Task: estimate the r2SCAN ΔSCF on r2SCAN+rVV10 geometries result for a surface Ge atom (bonded to 3 Ge, and to Mg of the adsorbate; 0.2 Å below the adsorbate-free surface's top heavy atom; one of 2 alike) beside the adsorbed product of the step MgCp2 → Mg(C5H5)* + C5H5* on pristine p(2×2)-reconstructed Ge(100) with buckled dimers (coverage 0.78 per nm²) (remark: its lab check passed, but had no case like this; a 3p hole stands in for the 3d one; the product may have lower forms).
Answer: core-level Ge 3d5/2 binding energy (from the vacuum level of the adsorbate-free surface, calibrated to one measured line) 33.22 eV, core-level Ge 3d5/2 binding-energy shift (relative to the substrate's own line) -0.58 eV, initial-state part of the Ge 3d5/2 shift (relative to the substrate's own line) -0.60 eV and final-state (screening) part of the Ge 3d5/2 shift (relative to the substrate's own line) 0.02 eV